DFT results

r²SCAN run on Sr4Ta2O9 in P-3c1 finished: elongation of the equilibrium shape = 1, flatness of the equilibrium shape = 1.39, share of the equilibrium shape on its main form of face = 44 %, mean surface energy of the equilibrium shape = 0.82 J/m², formation energy of a 5 nm particle = -3.135 eV per atom, share of the equilibrium shape on {0001} = 33.8 %
r²SCAN run on Sc2Mg2Hf in I4/mmm finished: elongation of the equilibrium shape = 1, flatness of the equilibrium shape = 1.407, share of the equilibrium shape on its main form of face = 34 %, mean surface energy of the equilibrium shape = 1.12 J/m², formation energy of a 5 nm particle = 0.182 eV per atom, sphericity of the equilibrium shape = 0.90